First-principles data

Crystal, Symmetry, Theory, Average nearest-neighbor distance around Zn (CN = 12) [Å], Average nearest-neighbor distance around Cd (CN = 12) [Å]
Rh3Pt6Zn2Cd, C2/m, r²SCAN, 2.741, 2.780